DFT results

formula & space group & case & method & computed band gap [eV] & measured \\
\hline
trigonal Cu3VO3 & P-31m, #162 & - & r2SCAN+U & 0.00 & - \\
InGe2As & I-42d & - & r2SCAN+rVV10 & 0.00 & - \\
tetragonal SrBr2F8 & I-4, #82 & - & r2SCAN+rVV10 & 3.79 & - \\
YMgZrN3 & Cmcm & - & HSE & 1.75 & - \\
rhombohedral Ni3Fe6TeO15 & R32, #155 & - & r2SCAN+U & 2.06 & - \\
orthorhombic KYMo2O8 & Pbcn, #60 & - & HSE & 4.99 & - \\
Zr2Re3Zn & P63/mmc & - & r²SCAN & 0.00 & - \\
tetragonal ReCoCu2AuGe & I4/mmm, #139 & - & r²SCAN & 0.00 & - \\
Au4MoTe4 & P21/m & - & r2SCAN+rVV10 & 0.00 & - \\
rhombohedral Hf2Nb2Fe7Rh & R3m, #160 & - & r²SCAN & 0.00 & - \\
tetragonal Sr8Ni4O15 & P-4m2, #115 & - & r²SCAN & 0.00 & - \\
trigonal BaIn2Ge6As2 & P-3m1, #164 & - & r²SCAN & 0.00 & - \\
triclinic Lu2B4O9 & P-1, #2 & - & r²SCAN & 6.46 & - \\
orthorhombic TaVWCrAgAl & Amm2, #38 & - & r²SCAN & 0.00 & - \\
orthorhombic ScSnSbS5 & Pnma, #62 & - & r2SCAN+rVV10 & 0.71 & - \\
wurtzite-derived orthorhombic zinc tin nitride & Pna21, #33 & - & r2SCAN+rVV10 & 0.51 & - \\
orthorhombic boron subarsenide & Cmcm, #63 & - & HSE & 3.74 & B6As (R-3m): band gap 3.47 eV \\
monoclinic BaLa2MnO6 & P21, #4 & - & r2SCAN+U & 2.80 & - \\
orthorhombic Cu2Se3 & Fdd2, #43 & - & r²SCAN & 0.00 & - \\
CsLiMg3Co8Si16O40F8 & C2/m & - & r2SCAN+U+rVV10 & 3.24 & - \\
tetragonal Ag2InAs & P4/nmm, #129 & - & r2SCAN+rVV10 & 0.00 & - \\
rhombohedral Cs2SrCdI6 & R3, #146 & - & HSE & 3.55 & - \\
rhombohedral Cs3Au3Sn2 & R-3m, #166 & - & r²SCAN & 0.00 & - \\
Cs2ScInF6 & Fm-3m & - & GW (G0W0 from r2SCAN) & 6.86 & - \\
chalcopyrite ZnSnAs2 & I-42d & - & HSE & 0.76 & band gap 0.73 eV (chalcopyrite, 300 K) \\
cubic Cs2LiYF6 & Fm-3m, #225 & - & HSE & 9.65 & - \\
orthorhombic CrRu & Pmma, #51 & - & r²SCAN & 0.00 & - \\
tetragonal NiPdF4 & I41/a, #88 & - & r2SCAN+U & 1.99 & - \\
K3AsS4 & Pnma & start: r²SCAN & GW (G0W0 from r2SCAN) & 4.40 & - \\
tetragonal Bi2FeMoO7 & P41, #76 & - & HSE & 0.98 & - \\
In2Ga4O9 & P-3c1 & - & r²SCAN & 2.70 & - \\
rhombohedral Nb4Cr2FeBe6 & R-3m, #166 & - & r²SCAN & 0.00 & - \\